DFT results

Calculations on zircon-type thulium orthovanadate with DFT-r2SCAN yield an average frequency weighted by the Tm partial VDOS of 132 1/cm, an average frequency weighted by the V partial VDOS of 436 1/cm and an average frequency weighted by the O partial VDOS of 440 1/cm.
With DFT-r2SCAN, we obtain for Ba3ZnIrO6 (#15) an average frequency weighted by the Ba partial VDOS of 107 1/cm, an average frequency weighted by the Zn partial VDOS of 144 1/cm, an average frequency weighted by the Ir partial VDOS of 183 1/cm and an average frequency weighted by the O partial VDOS of 362 1/cm.
Calculations on MgZr3N (#221) with DFT-r2SCAN yield an average frequency weighted by the Mg partial VDOS of 251 1/cm, an average frequency weighted by the Zr partial VDOS of 155 1/cm and an average frequency weighted by the N partial VDOS of 471 1/cm.
With DFT-r2SCAN, we obtain for ordered Ga0.25Al0.75As (#215) an average frequency weighted by the Ga partial VDOS of 173 1/cm, an average frequency weighted by the Al partial VDOS of 304 1/cm and an average frequency weighted by the As partial VDOS of 179 1/cm.